Calculated properties

## thermal ALD of ZrAl3 on Al-terminated D023-ZrAl3(110) from ZrCl4, then Al(CH3CH(CH2)CH3)3, doses: 10 Pa for 2 s then 100 Pa for 10 s, with 5 s purges
a mean-field microkinetic model on r2SCAN+rVV10//rev-vdW-DF2 (worse than guessing on published processes) results
remark: this model missed its lab check; no growth of ZrAl3; that may be false, as this functional puts deposition too far uphill; the co-reactant alone keeps depositing its own metal
net Al growth per cycle (100 °C): 0.069 atoms/nm²
net Zr growth per cycle (100 °C): 0.00 atoms/nm²

## wurtzite aluminum nitride (P6₃mc, no. 186), Zr-H pair (Zr(Al)–Hᵢ), charge -1, Cs symmetry, local vibrational mode: the 3rd highest of 3
r2SCAN meta-GGA results
isotope shift of the harmonic wavenumber (D in place of the defect's H): -321.4 cm-1
harmonic H/D wavenumber ratio (D in place of the defect's H): 1.352

## monoclinic HfO2 (P21/c), Os on Hf's site, charge -1, spin 1/2, about C1 symmetry, nucleus: O with 1 Os at 2.01 Å and 2 Hf at 2.03 to 2.07 Å, 2.01 Å from the atom with the most spin
PBEsol on HSE06 geometries results
isotropic ¹⁷O hyperfine coupling a: -2.31 MHz
axial ¹⁷O hyperfine coupling b (A∥ = a + 2b): -5.92 MHz
quadrupole coupling eQVzz/h of ¹⁷O: -3.45 MHz
net spin on the atom (in its Voronoi cell): 0.040 electrons

## interface between Si₄O₅N₂ and Si(001), Si dangling bond (backed by three Si, a model of the Pb1 centre) with added S near the interface, at a depth of 1.1 Å in the Si from interface 2
HISS results
remark: one site in one model; shallow levels aren't counted; a lower structure may be missing; the passivant also bonds to other atoms
stable charge with the Fermi level at the VBM of Si: 1 e
stable charge with the Fermi level at the CBM of Si: -1 e

## amorphous Ga-Zn oxide (Ga:Zn = 1:1), O atom (bonded to 2 Ga and 1 Zn at 1.83 to 1.95 Å), defect-free, quenched sample 5
LAK on r2SCAN geometries results
remark: such values missed their lab check; a learned potential made the glass
quadrupole coupling C_Q of ¹⁷O: 5.32 MHz

## aqueous cleavage of the Si-O bond of Si(CH=CH2)(CH3)2-OSiH3 (a cluster model of a silylated oxide or low-k film) by water (helped by H3PO4), 3 extra explicit H2O, [etchant] = 1 M, associative pathway
ωB97M-V/SMD//B3LYP-D4 results
remark: this method missed its lab check; in ωB97M-V/SMD it lies below a neighboring minimum, so is no barrier from that side
Gibbs energy of the second transition state relative to the separated reactants (Si-O breaks and 2 H transfers, 25 °C): 99.0 kJ/mol

## the reaction CuCl* + H* → Cu* + HCl* on Al/Cu-terminated θ-CuAl2(101)
r2SCAN+rVV10//rev-vdW-DF2 results
remark: this method puts whole depositions too far uphill
reaction energy (each species adsorbed separately): 1.69 eV

## dissociation of adsorbed Ni(CH₂CHCH₂)₂ into adsorbed Ni(CH₂CHCH₂)(CH₂CCH₂) and adsorbed H on the Si-terminated (111) surface of NiSi₂ precovered with 7.8 H per nm², simulation cell of 1.15 nm² in the surface plane
RPBE//rev-vdW-DF2 results
remark: the layer rearranges into a higher form than its reference, and a lower one may exist; the barrier may be too low, as DFT didn't follow the whole path
activation barrier from the adsorbed reactant: 1.41 eV
energy of the transition state relative to the gas-phase reactant: 1.45 eV
energy of the transition state less that on the clean surface, both relative to the gas: 1.56 eV